Simulation summary

the Ti₃Pt (310) surface (Pm3̄n, no. 223) was studied in DFT (r2SCAN), where its E_surf equals 2.30 J/m².

Within DFT (r2SCAN), the Tb₃Pd₃Ga₈ (110) surface (Cmcm, no. 63) is found to have an E_surf of 1.33 J/m².

Within DFT (r2SCAN), the MgIr₃Ge₂ (210) surface (Pnma, no. 62) is found to have an E_surf of 1.42 J/m².

the Fe₃ZnC (210) surface (Pm3̄m, no. 221) was studied in DFT (r2SCAN), where its E_surf equals 1.88 J/m².

the Cu₁₅TaNb₄S₂₀ (101) surface (P4̄2m, no. 111) was studied in DFT (r2SCAN) (remark: may be polar), where its E_surf equals 0.65 J/m².

Within r2SCAN+rVV10, the Bi₂Se (0001) surface (P3̄m1, no. 164) is found to have an E_surf of 0.23 J/m².

Within DFT (r2SCAN), the IrPt₃Si₂ (010) surface (Pmmm, no. 47) is found to have an E_surf of 1.99 J/m².

the Fe₂Al₂N (102) surface (P4̄m2, no. 115) was studied in DFT (r2SCAN), where its E_surf equals 1.61 J/m².

the LiBa₂HgPSF₂ (210) surface (P222₁, no. 17) was studied in DFT (r2SCAN), where its E_surf equals 0.57 J/m².

the InAl₂Sb₃ (032) surface (C222, no. 21) was studied in r2SCAN+rVV10, where its E_surf equals 0.68 J/m².

Within DFT (r2SCAN), the Si₂₇As₄ (310) surface (I4̄3m, no. 217) (remark: may be polar) is found to have an E_surf of 1.50 J/m².

Within DFT (r2SCAN), the CaLuSi₂ (001) surface (Pmma, no. 51) is found to have an E_surf of 0.54 J/m².

the HfGe₇O₁₆ (101̄) surface (P2, no. 3) was studied in DFT (r2SCAN), where its E_surf equals 1.12 J/m².

the K₂La(NO₃)₅·2H₂O (131) surface (Fdd2, no. 43) was studied in DFT (r2SCAN), where its E_surf equals 0.22 J/m².

the rock-salt niobium carbide (100) surface was studied in r2SCAN+rVV10, where its E_surf equals 1.87 J/m². As measured, NbC (Fm-3m) has a mean surface energy of 2.35 J/m².

the MnCo₂Si₃ (010) surface (Cmmm, no. 65) was studied in DFT (r2SCAN), where its E_surf equals 1.40 J/m².